DFT results

PW6B95-D3(BJ)//ωB97X-D3(BJ) predicts that an intermediate of the gas-phase ligand exchange Rh(CH2CHCH2)3 + AlH3 → RhH(CH2CHCH2)2 + AlH2(CH2CHCH2) (singlet, with both the old and the new bonds) (remark: not checked against measurements) has an enthalpy relative to the separated reactants at 298 K of -107.3 kJ mol⁻¹. ωB97M-V//ωB97X-D3(BJ) predicts that the pre-reactive complex of the abstraction SiH3N(CH3)2 + Cl → SiH2N(CH3)2 + HCl in the gas phase (doublet) (remark: not checked against measurements) has an enthalpy relative to the separated reactants at 298 K of -83.5 kJ mol⁻¹. r2SCAN-D4//ωB97X-D3(BJ) predicts that the pre-reactive complex of the abstraction ScBr3 + SiH3 → ScBr2 + SiH3Br in the gas phase (doublet) (remark: not checked against measurements) has an enthalpy relative to the separated reactants at 298 K of -53.1 kJ mol⁻¹. r2SCAN-D4//ωB97X-D3(BJ) predicts that a reaction intermediate of TiCl4 + BH3 → TiHCl3 + BH2Cl (ligand exchange, gas phase) (singlet, with both the old and the new bonds) (remark: not checked against measurements) has an enthalpy relative to the separated reactants at 298 K of -65.2 kJ mol⁻¹. r2SCAN-D4//ωB97X-D3(BJ) gives an intermediate of the gas-phase protolysis Rh(CH2CHCH2)(CO)2 + HI → RhI(CO)2 + CH3CHCH2 (singlet, whose only reacting bonds are the old Rh-C and the new Rh-I) (remark: not checked against measurements) an enthalpy relative to the separated reactants at 298 K of -35.3 kJ mol⁻¹. PBE0-D3(BJ)//ωB97X-D3(BJ) gives the reactant complex of the gas-phase abstraction Ni(EtCp)2 + H → Ni(cyclo[C(CH2CH2)CHCHCHCH])(EtCp) + H2 (doublet) (remark: not checked against measurements) an enthalpy relative to the separated reactants at 298 K of -78.5 kJ mol⁻¹. PW6B95-D3(BJ)//ωB97X-D3(BJ) predicts that the reactant complex of the gas-phase reaction CH3CH2OH + cyclo[OSiH2OSiH2OSiH2OSiH2] → CH3CH2OSiH2OSiH2OSiH2OSiH2OH (singlet; second reactant: a molecular model of a siloxane ring of four Si; surface modeled: silica) (remark: not checked against measurements) has an enthalpy relative to the separated reactants at 298 K of -33.4 kJ mol⁻¹. r2SCAN-D4//ωB97X-D3(BJ) predicts that the product complex of the gas-phase silylation Ru(EtCp)(dmpd) + SiH4 → Ru(EtCp)(SiH3) + Hdmpd (singlet; Hdmpd: 2,4-dimethyl-1,3-pentadiene, dmpd: 2,4-dimethylpentadienyl) (remark: not checked against measurements) has an enthalpy relative to the separated reactants at 298 K of -67.7 kJ mol⁻¹. PW6B95-D3(BJ)//ωB97X-D3(BJ) gives the reactant complex of the gas-phase reaction Mo(N(CH3)2)4 + SiH3OH → Mo(N(CH3)2)3(OSiH3) + HN(CH3)2 (singlet; second reactant: a molecular model of a lone silanol, in its smallest model; surface modeled: silica) (remark: not checked against measurements) an enthalpy relative to the separated reactants at 298 K of -26.1 kJ mol⁻¹. PBE0-D3(BJ)//ωB97X-D3(BJ) gives the reactant complex of the gas-phase protolysis TiCl4 + CH3CH(CH3)OH → Ti(CH3CH(CH3)O)Cl3 + HCl (singlet) (remark: not checked against measurements) an enthalpy relative to the separated reactants at 298 K of -51.9 kJ mol⁻¹. PBE0-D3(BJ)//ωB97X-D3(BJ) predicts that the product adduct in the gas-phase ligand-exchange reaction of In(CH3)3 with AlH3 to give InH(CH3)2 and AlH2(CH3) (singlet) (remark: not checked against measurements) has an enthalpy relative to the separated reactants at 298 K of -151.8 kJ mol⁻¹. r2SCAN-D4//ωB97X-D3(BJ) gives the reactant complex of the gas-phase protolysis MoOCl4 + CH3CH(CH3)OH → MoO(CH3CH(CH3)O)Cl3 + HCl (singlet) (remark: not checked against measurements) an enthalpy relative to the separated reactants at 298 K of -68.4 kJ mol⁻¹. PW6B95-D3(BJ)//ωB97X-D3(BJ) gives a reaction intermediate of Nb(CH3)3Cl2 + AlH3 → NbH(CH3)3Cl + AlH2Cl (ligand exchange, gas phase) (singlet, with both the old and the new bonds) (remark: not checked against measurements) an enthalpy relative to the separated reactants at 298 K of -108.7 kJ mol⁻¹. ωB97M-V//ωB97X-D3(BJ) gives a reaction intermediate of MoI4 + AlCl3 → MoClI3 + AlCl2I (ligand exchange, gas phase) (triplet, with both the old and the new bonds) (remark: not checked against measurements) an enthalpy relative to the separated reactants at 298 K of -68.0 kJ mol⁻¹. PBE0-D3(BJ)//ωB97X-D3(BJ) gives the reactant complex of the gas-phase abstraction Pt(CH3)2(cod) + H → Pt(CH2)(CH3)(cod) + H2 (doublet; cod: 1,5-cyclooctadiene) (remark: not checked against measurements) an enthalpy relative to the separated reactants at 298 K of -92.3 kJ mol⁻¹. r2SCAN-D4//ωB97X-D3(BJ) predicts that the reactant complex of the gas-phase ligand exchange MoH2Cp2 + Zn(C2H5)2 → MoH(C2H5)Cp2 + ZnH(C2H5) (singlet) (remark: not checked against measurements) has an enthalpy relative to the separated reactants at 298 K of -41.3 kJ mol⁻¹. ωB97M-V//ωB97X-D3(BJ) gives a reaction intermediate of MoF6 + Al(CH3)2Cl → MoClF5 + Al(CH3)2F (ligand exchange, gas phase) (singlet, with both the old and the new bonds) (remark: not checked against measurements) an enthalpy relative to the separated reactants at 298 K of -36.6 kJ mol⁻¹. ωB97M-V//ωB97X-D3(BJ) predicts that an intermediate of the gas-phase ligand exchange RuCp2 + AlH3 → RuHCp + AlH2Cp (singlet, with both the old and the new bonds) (remark: not checked against measurements) has an enthalpy relative to the separated reactants at 298 K of -25.5 kJ mol⁻¹. ωB97M-V//ωB97X-D3(BJ) (ωB97X-V for some structures) predicts that the product adduct in the gas-phase ligand-exchange reaction of WCl5 with Zn(C2H5)2 to give W(C2H5)Cl4 and Zn(C2H5)Cl (doublet) (remark: not checked against measurements; strong spin-orbit coupling is left out) has an enthalpy relative to the separated reactants at 298 K of -159.7 kJ mol⁻¹. PBE0-D3(BJ)//ωB97X-D3(BJ) gives the reactant-side complex on the gas-phase pathway from HfI4 + SiH3NHSiH3 to Hf(N(SiH3)2)I3 + HI (singlet; second reactant: a molecular model of an imide bridge; surface modeled: silicon nitride) (remark: not checked against measurements) an enthalpy relative to the separated reactants at 298 K of -58.9 kJ mol⁻¹. PBE0-D3(BJ)//ωB97X-D3(BJ) predicts that the product complex of the gas-phase reaction Ru(C2H5)Cp(CO)2 + SiCl(OSiH3)3 → RuCpCl(CO)2 + Si(OSiH3)3(CH2CH3) (singlet; second reactant: a molecular model of a chloride; surface modeled: silica) (remark: not checked against measurements) has an enthalpy relative to the separated reactants at 298 K of -32.8 kJ mol⁻¹. PBE0-D3(BJ)//ωB97X-D3(BJ) predicts that the reactant complex of the gas-phase ligand exchange Ru(C2H5)Cp(CO)2 + AlI3 → RuCpI(CO)2 + Al(C2H5)I2 (singlet) (remark: not checked against measurements) has an enthalpy relative to the separated reactants at 298 K of -61.2 kJ mol⁻¹. r2SCAN-D4//ωB97X-D3(BJ) predicts that the reactant complex of the gas-phase oxidative addition Ir(MeCp) + HI → IrH(MeCp)I (triplet) (remark: not checked against measurements; strong spin-orbit coupling is left out) has an enthalpy relative to the separated reactants at 298 K of -123.5 kJ mol⁻¹. r2SCAN-D4//ωB97X-D3(BJ) predicts that a gas-phase MoO2I2 + SiCl2 → MoO2(SiCl2I)I insertion intermediate (singlet, with both the old and the new bonds) (remark: not checked against measurements) has an enthalpy relative to the separated reactants at 298 K of -95.9 kJ mol⁻¹. ωB97M-V//ωB97X-D3(BJ) predicts that the product complex of the gas-phase ligand exchange IrCl3 + Si2H6 → IrHCl2 + SiH3SiH2Cl (triplet) (remark: not checked against measurements; strong spin-orbit coupling is left out) has an enthalpy relative to the separated reactants at 298 K of -157.9 kJ mol⁻¹. r2SCAN-D4//ωB97X-D3(BJ) predicts that the product adduct in the gas-phase ligand-exchange reaction of Rh(CH2CHCH2)3 with SiH2I2 to give Rh(CH2CHCH2)2I and SiH2ICH2CHCH2 (singlet) (remark: not checked against measurements) has an enthalpy relative to the separated reactants at 298 K of -52.0 kJ mol⁻¹. r2SCAN-D4//ωB97X-D3(BJ) (ωB97X-V for some structures) predicts that the pre-reactive complex of WOF4 and BH3 in their gas-phase addition to form WH(BH2O)F4 (singlet) (remark: not checked against measurements) has an enthalpy relative to the separated reactants at 298 K of -48.2 kJ mol⁻¹. r2SCAN-D4//ωB97X-D3(BJ) predicts that the reactant complex of the gas-phase abstraction Ni(dmap)2 + H → Ni(CH3N(CH2)CH2CH(CH3)O)(dmap) + H2 (doublet; dmap: 1-dimethylamino-2-propoxide) (remark: not checked against measurements) has an enthalpy relative to the separated reactants at 298 K of -114.7 kJ mol⁻¹. PW6B95-D3(BJ)//ωB97X-D3(BJ) predicts that an intermediate of the gas-phase oxygen transfer Co(CO)3 + N2O → CoO(CO)3 + N2 (doublet, with both the old and the new bonds) (remark: not checked against measurements; spin-contaminated) has an enthalpy relative to the separated reactants at 298 K of 50.0 kJ mol⁻¹. PBE0-D3(BJ)//ωB97X-D3(BJ) predicts that the Si(OCH3)3(CH2CH2CH3)···B(OH)(OSiH3)2 pre-reactive complex leading to Si(OCH3)2(CH2CH2CH3)(OB(OSiH3)2) + CH3OH in the gas phase (singlet; second reactant: a molecular model of boron's hydroxyl; surface modeled: silica) (remark: not checked against measurements) has an enthalpy relative to the separated reactants at 298 K of -35.6 kJ mol⁻¹. ωB97M-V//ωB97X-D3(BJ) predicts that the pre-reaction complex of the gas-phase ligand exchange AlH(CH3)2 + AlCl3 → AlH(CH3)Cl + Al(CH3)Cl2 (singlet) (remark: not checked against measurements) has an enthalpy relative to the separated reactants at 298 K of -144.9 kJ mol⁻¹. PW6B95-D3(BJ)//ωB97X-D3(BJ) gives the pre-reaction complex of the gas-phase reaction CH3CH2OH + SiF(OSiH3)3 → HF + Si(OSiH3)3(OCH2CH3) (singlet; second reactant: a molecular model of a fluoride; surface modeled: silica) (remark: not checked against measurements) an enthalpy relative to the separated reactants at 298 K of -32.7 kJ mol⁻¹.